Calculated properties

DFT (PBEsol) predicts that TaV2Ge6 (space group C222) has a ρ(300 K) of 66 μΩ·cm.
DFT (r2SCAN) gives Ta2AlC MAX phase (space group P63/mmc) a ρ(300 K) of 14 μΩ·cm. In the lab, Ta2AlC (P63/mmc) shows a resistivity of 23 μΩ cm (273 K).
DFT (PBEsol) gives NbRhPtCu (space group I-4m2) a ρ(300 K) of 9 μΩ·cm.
DFT (PBEsol) predicts that RuCu4Al3 (space group P3m1) has a ρ(300 K) of 32 μΩ·cm.
DFT (PBEsol) gives Zr4TiZn (space group P4/mmm) a ρ(300 K) of 76 μΩ·cm.
DFT (r2SCAN) gives Ag5Sn (space group R32) (on the lattice of Pd5Sn) a ρ(300 K) of 6 μΩ·cm.
DFT (r2SCAN) predicts that Ti2NbC2 (space group C2/c) has a ρ(300 K) of 27 μΩ·cm.
DFT (PBEsol) predicts that LaRuC2 (space group Amm2) has a ρ(300 K) of 62 μΩ·cm.